Simulation summary

| Crystal | Space group | System | Theory | Remark | Formation energy [eV/atom] |
|---|---|---|---|---|---|
| CuFe₂Co₂Ni₇ | #115 | - | DFT-PBEsol | - | -0.02 |
| SnMoTe4 | P3m1 | - | vdW-DF-C09 | - | 0.00 |
| SrReH₉ | #194 | - | PET-OMat-S+D3(BJ) (machine-learned potential) | - | -0.32 |
| Cs₃BrI₂ | #123 | - | DFT-PBE | - | -1.71 |
| Ga4Te2SeS | P3m1 | - | PBE+D4 | doubtful: it includes the strain energy of another functional's geometry | -0.43 |
| In₃AlP₂Sb₂ | #38 | - | DFT-PBEsol | - | -0.13 |
| Mn₂CuAl | #47 | - | PBE+rVV10L | doubtful: it includes the strain energy of another functional's geometry | -0.02 |
| MgZnTe2 | R-3m | - | DFT-PBEsol | - | -0.45 |
| Zr₃Co₃GeSi₂ | #174 | - | DFT-PBE | doubtful: it includes the strain energy of another functional's geometry | -0.70 |
| Fe₇Co | #229 | - | DFT (LDA) | - | 0.01 |
| ordered Sn₀.₇₅Si₀.₂₅O₂ | #10 | - | optB86b-vdW | doubtful: it includes the strain energy of another functional's geometry | -2.06 |
| orthorhombic Cd₂SnO₄ | - | - | DFT-PBE | - | -1.30 |
| VAs₃O₉ | #9 | - | PBE+U | - | -1.78 |
| Ge₂BC₂ | #139 | - | SevenNet-l3i5 (machine-learned potential) | - | 0.82 |
| KLaSn2O6 | P4/mmm | started as Cm | DFT (r2SCAN) | - | -2.37 |
| Hf₂GeSiO₈ | #44 | - | DFT (r2SCAN) | - | -3.01 |
| Cu2CrSnS4 | I-42m | - | DFT-PBE | - | -0.34 |
| ScTaO4 | P-4m2 | - | DFT-PBEsol | - | -3.17 |
| HfSn₃Se₈ | #121 | - | SCAN | doubtful: it includes the strain energy of another functional's geometry | -0.43 |
| IrPtCu₆ | #187 | - | r²SCAN+rVV10 | doubtful: it includes the strain energy of another functional's geometry | 0.01 |
| HfZr₂S₆ | #71 | - | DFT-PBE | - | -1.25 |
| Eu₃Pd₁₃B₂ | #191 | - | PBE+U | - | -0.48 |
| TaZrTi₂O₈ | #35 | - | SevenNet-0 (machine-learned potential) | - | -3.06 |
| GeSi₂O₆ | #21 | - | DFT-PBEsol | - | -2.44 |